Calculated properties

Crystal; Case; Theory; Remark; N_contacts/A for Mg(film)–Rh(electrode) [per nm²]; min. contact length (film Mg to electrode Rh) [angstrom]; Mean contact distance between the film's magnesium and the electrode's rhodium atoms [angstrom]
wurtzite Zn0.67Mg0.33O(0001) capacitor with short-circuited Rh(111) electrodes; film 8 cation planes thick, ordered alloy with zigzag chains of the rarer cation, fcc Rh electrodes strained to fit it, ideal sharp interfaces, uniformly polarized single domain, at the interface the polarization points away from; r2SCAN+rVV10; not checked against measurements; 8.6; 2.83; 3.10